Q: What does r2SCAN+rVV10 give for cubic GaSb (110) covered by fcc Co (110) (remark: this method failed a lab check: work of separation)?
A: The work of separation is 2.65 J m⁻².

Q: What does HSE06 + spin-orbit coupling give for Si/Si0.6875Ge0.3125 on Si(001)?
A: The CBO (Si0.6875Ge0.3125 relative to Si) is 0.099 eV, the VBO (Si relative to Si0.6875Ge0.3125) is -0.326 eV, the computed energy gap of Si is 1.123 eV and the computed energy gap of Si0.6875Ge0.3125 is 0.896 eV.

Q: What does r2SCAN+rVV10 give for monoclinic Nb2O5 (100) covered by α-Ti3AlC2 (0001)?
A: The minimum distance across the interface d_min is 1.95 Å and the interface dipole potential is -0.21 eV.

Task: estimate the r2SCAN+rVV10 result for La2SiO5 (100) covered by Cd (0001) (remark: this method failed a lab check: a work of adhesion's change between two substrates).
Answer: work of separation 0.74 J m⁻², Wad (capped at 2γ_metal) 0.74 J m⁻² and contact angle θ 53 degrees